compound, case, functional, remark, "number of contacts from film O to electrode Ru, normalized by interface area [per nm²]", minimum O(film)–Ru(electrode) interatomic distance d_min [Å], "avg. contact length, film O to electrode Ru [Å]", "number of contacts from film Zr to electrode Ru, normalized by interface area [per nm²]", minimum Zr(film)–Ru(electrode) interatomic distance d_min [Å], "avg. contact length, film Zr to electrode Ru [Å]"
short-circuited Ru(0001)/ZrO2(111)/Ru(0001) capacitor with a polar Pca2_1 film, "6 cation planes thick, hcp Ru strained to fit the film, abrupt single-domain model, polarization counted from cubic fluorite, with 1/2 O removed for each outermost cation at its top interface, polarized away from the top interface, at the interface that the polarization points away from", r2SCAN+rVV10, not checked against measurements, 6.6, 2.07, 2.19, 35.0, 2.76, 3.25
short-circuited Ru(0001)/Hf0.5Zr0.5O2(111)/Ru(0001) capacitor with a polar Pca2_1 film, "6 cation planes thick, ordered alloy, hcp Ru strained to fit the film, abrupt single-domain model, polarization counted from cubic fluorite, with Mg in place of all the outermost cations and 1 O removed for each outermost cation at its top interface, polarized toward the top interface, at the interface that the polarization points away from", r2SCAN+rVV10, not checked against measurements, 11.0, 1.98, 2.18, 17.7, 2.96, 3.45